First-principles data

Calculations on a Si dopant on an In site next to a N dopant on an O site in c-diindium trioxide (charge +3, spin 1/2, on the In site with 6 O at a mean 2.19 Å, about C1 symmetry, nucleus: In with 5 O at 2.09 to 2.31 Å, 3.56 Å from the atom with the most spin) with r²SCAN on HSE06 geometries (remark: the isotropic part lacks core polarization) yield a ¹¹⁵In isotropic hyperfine constant of -24.5 MHz and an anisotropic ¹¹⁵In hyperfine interaction constant b (A∥ = a + 2b) of -0.24 MHz.